Calculated properties

1. Mg2InSbN4 in Pmn21, #31, hole self-trapping: r²SCAN (remark: no self-trapped carrier was found) E_trap 0.00 eV
2. BaSr2MgSi2O8 in P-3m1, self-trapped hole: r²SCAN E_trap 0.92 eV, level position above the VBM 2.52 eV, energy cost of the lattice distortion 1.60 eV, hopping activation energy Ea 0.11 eV
3. AgAlSeS in Cc, #9, electron self-trapping: r²SCAN (remark: no self-trapped carrier was found) E_trap 0.00 eV
4. As2SeS2 in P21/c, #14, electron self-trapping: r²SCAN+rVV10 (remark: no self-trapped carrier was found) E_trap 0.00 eV
5. NaI3O8 in P-4, #81, electron self-trapping: r²SCAN E_trap 1.51 eV, energy level below the conduction band minimum 3.51 eV, energy cost of the lattice distortion 2.00 eV
6. GaAl3P4 in P-43m, #215, hole self-trapping: r²SCAN (remark: no self-trapped carrier was found) E_trap 0.00 eV
7. HgCd3S4 in P-43m, #215, hole self-trapping: r²SCAN+rVV10 (remark: no self-trapped carrier was found) E_trap 0.00 eV
8. InGaN2 in Pmc21, #26, electron self-trapping: r²SCAN (remark: no self-trapped carrier was found) E_trap 0.00 eV
9. SrSnSi3O9 in P-6c2, #188, electron self-trapping: r²SCAN E_trap 0.42 eV, energy level below the conduction band minimum 2.21 eV, energy cost of the lattice distortion 1.79 eV, hopping activation energy Ea 0.40 eV
10. LiBa2ReN4 in P21/m, #11, electron self-trapping: r²SCAN (remark: no self-trapped carrier was found) E_trap 0.00 eV
11. Mg2TeSe in Cm, #8, electron self-trapping: r²SCAN+rVV10 (remark: no self-trapped carrier was found) E_trap 0.00 eV
12. Ba2CaWO6 in I4/m, self-trapped electron: r²SCAN E_trap 0.20 eV, energy level below the conduction band minimum 1.04 eV, energy cost of the lattice distortion 0.84 eV